Calculated properties

Task: estimate the r²SCAN result for the (10-10) surface of Hf3Pd2In3 (space group P-62m) (6.4 Å film).
Answer: density of states within about 0.2 eV of the Fermi energy 0.810 states/eV per atom

Q: What does HSE give for BaMg2AgGa(100) surface (space group I4mm) (7.0 Å film) (remark: doubtful)?
A: The density of states within about 0.2 eV of the Fermi energy is 0.657 states/eV per atom.

Task: estimate the r²SCAN result for NiCu2Al(100) surface (space group I-4m2) (5.4 Å film) (remark: doubtful).
Answer: density of states within about 0.2 eV of the Fermi energy 0.476 states/eV per atom

Q: What does LDA give for SrAu2Zn2 (space group P4/nmm) (remark: doubtful: the k-mesh, or the interpolation on it, may be too coarse)?
A: The density of states within about 0.2 eV of the Fermi energy is 0.448 states/eV per atom.

Q: What does WC give for a (001) film of Cu2Al (about 11 Å thick)?
A: The density of states within about 0.2 eV of the Fermi energy is 0.267 states/eV per atom.

Task: estimate the optB88-vdW result for SrMn2C2 (space group I4/mmm).
Answer: density of states within about 0.2 eV of the Fermi energy 0.653 states/eV per atom, spin polarisation in the vicinity of the Fermi level -37.51 % and highest spin magnetic moment among all atomic sites 1.634 Bohr magnetons

Q: What does r2SCAN+D3(BJ) give for IrSnS4 (space group C2/m)?
A: The density of states within about 0.2 eV of the Fermi energy is 0.729 states/eV per atom.

Q: What does HSE give for Ta4ZnGaC2(11-20) surface (space group P-6m2) (6.2 Å film)?
A: The density of states within about 0.2 eV of the Fermi energy is 0.468 states/eV per atom.

Q: What does GGA-PBEsol give for Sc3Ru2Al(101) surface (space group P4/mmm) (6.1 Å film) (remark: doubtful)?
A: The density of states within about 0.2 eV of the Fermi energy is 0.812 states/eV per atom.

Q: What does r²SCAN give for Zr2NiSi2(010) surface (space group C2/m) (3.9 Å film)?
A: The density of states within about 0.2 eV of the Fermi energy is 0.623 states/eV per atom.

Task: estimate the EV93 result for HfTaCN(11-20) surface (space group P3m1) (7.7 Å film).
Answer: density of states within about 0.2 eV of the Fermi energy 0.485 states/eV per atom

Q: What does GGA-PBEsol give for the (110) surface of CaMgLa2 (space group P4/mmm) (5.7 Å film) (remark: doubtful)?
A: The density of states within about 0.2 eV of the Fermi energy is 1.358 states/eV per atom.

Q: What does AM05 give for Co4Pt5Ni (space group P4/mmm)?
A: The density of states within about 0.2 eV of the Fermi energy is 1.177 states/eV per atom, the spin polarisation in the vicinity of the Fermi level is -59.49 % and the highest spin magnetic moment among all atomic sites is 1.873 Bohr magnetons.

Q: What does HSE give for Nb4NiInC2(11-20) surface (space group P-6m2) (4.7 Å film) (remark: doubtful)?
A: The density of states within about 0.2 eV of the Fermi energy is 0.346 states/eV per atom.

Q: What does HSE give for MgLaSc2Pd4(11-20) surface (space group R-3m) (9.1 Å film)?
A: The density of states within about 0.2 eV of the Fermi energy is 0.490 states/eV per atom.

Q: What does HISS+SOC give for a film with its surfaces parallel to the (110) planes of Ca2Sn2AsP (about 12 Å thick, with Ba for the outermost Ca)?
A: The density of states within about 0.2 eV of the Fermi energy is 0.213 states/eV per atom.

Q: What does r²SCAN give for NbRh5(100) surface (space group Cmmm) (3.8 Å film)?
A: The density of states within about 0.2 eV of the Fermi energy is 1.726 states/eV per atom.

Q: What does BEEF-vdW give for Nb2Ru6B (space group Fm-3m)?
A: The density of states within about 0.2 eV of the Fermi energy is 0.705 states/eV per atom.

Task: estimate the HSE result for La3IrNi2Sn3(10-10) surface (space group P-62m) (19.2 Å film).
Answer: density of states within about 0.2 eV of the Fermi energy 0.310 states/eV per atom

Task: estimate the GGA-PBEsol result for Y3PBi2(10-10) surface (space group P-3m1) (7.3 Å film).
Answer: density of states within about 0.2 eV of the Fermi energy 0.765 states/eV per atom

Q: What does r2SCAN+rVV10 give for VRh3(0001) surface (space group P6_3/mmc) (10.7 Å film)?
A: The density of states within about 0.2 eV of the Fermi energy is 1.071 states/eV per atom.

Task: estimate the BEEF-vdW result for Y4Ga2O(100) surface (space group I4/mmm) (9.0 Å film).
Answer: density of states within about 0.2 eV of the Fermi energy 0.715 states/eV per atom

Task: estimate the r²SCAN result for YScAu2Ge2(11-20) surface (space group P3m1) (4.4 Å film).
Answer: density of states within about 0.2 eV of the Fermi energy 0.258 states/eV per atom

Task: estimate the GGA-PBEsol result for a (001) film of SrMg6La5 (about 8 Å thick ({110} on the underlying cubic axes), with Lu for the outermost La) (remark: doubtful).
Answer: density of states within about 0.2 eV of the Fermi energy 1.147 states/eV per atom